{"compound": "amorphous SiO2 surface with OSiMe3 and OH coverages of 2.1 and 2.1 nm⁻², respectively", "system": "etch step (*O)3Si(OSi(CH3)3) + HF(g) + NH3(g) → (*O)3SiF + NH3(g) + Si(CH3)3(OH)(g) (HF replacing OSi(CH3)3, with NH3 as the proton's relay), initial d(Si-O) = 1.59, 1.61, 1.65, 1.65 Å at the reacting Si, 1.59 Å bond broken, cell area 1.45 nm²", "method": "HSE06-D3(BJ)//r²SCAN+rVV10", "remark": "one patch of a glass that a learned potential made; one site of one small amorphous model", "computed E_gap (thin slab, incl. surface states, before reaction) [eV]": 6.50, "highest occupied level of the slab relative to the vacuum level before reaction [eV]": -7.68, "position of the slab's lowest empty level prior to reaction, with the vacuum level set to zero [eV]": -1.18, "computed electronic gap of the thin product slab (surface states included, no gas-phase products present) [eV]": 6.56, "E_HOMO of the reacted slab (E_vac = 0, any gas product removed) [eV]": -7.84, "lowest unoccupied energy level of the slab relative to vacuum after the reaction step and removal of any gaseous product [eV]": -1.29}
{"compound": "(100)-oriented Si0.5Ge0.5 with a 2×1 surface whose dimer atoms each carry one H", "system": "etch step H2O2(g) → H2O (near the surface, with no covalent bond to it) + O (on a further Ge and its neighbour Si), with the surface's Ge-Si parted (the first reaction of H2O2 near the Si-Si back bond of (*GeH)(*Si)2SiH), near the site: one Si that starts bonded to Si at 2.35, Ge at 2.38, Ge at 2.40 and Ge at 2.41 Å, 1.22 nm² cell", "method": "r²SCAN+rVV10", "remark": "its k-points omit Γ, so the gap may be too wide; one random arrangement of the alloy", "computed E_gap (thin slab, incl. surface states, before reaction) [eV]": 1.68, "computed gap between the highest occupied and lowest unoccupied levels of the thin slab with adsorbed products, including surface states [eV]": 0.40}
{"compound": "(2×1)-reconstructed Si(001) slab with the remaining surface sites capped by Cl atoms", "system": "reaction GeH3SiH3(g) → GeH2SiH3* + H* (dissociative adsorption) at the two atoms of one dimer (bare Si and bare Si), cell area 2.36 nm²", "method": "HSE06-D3(BJ)//r²SCAN+rVV10", "remark": "its k-points omit Γ, so the gap may be too wide", "computed energy gap of the unreacted thin slab including surface states [eV]": 1.56, "highest occupied level of the slab relative to the vacuum level before the reaction [eV]": -6.32, "slab ε_LUMO referenced to the vacuum level (before reaction) [eV]": -4.76, "computed electronic gap of the thin slab model with its surface states in the TS structure [eV]": 1.72, "computed gap between the highest occupied and lowest unoccupied levels of the thin slab bearing the adsorbed products (surface states included) [eV]": 2.29}
{"compound": "bare a-Al2O3", "system": "etch step ClF3(g) → ClF2 (on 1 Al and 1 O) + F (on 1 Al) (ClF3 breaking its Cl-F bond), cell area 1.11 nm²", "method": "HSE06-D3(BJ)//r²SCAN+rVV10", "remark": "a lower product lies off this path; one patch of a glass that a learned potential made", "computed gap between the highest occupied and lowest unoccupied levels of the thin slab with adsorbed products, including surface states [eV]": 4.37}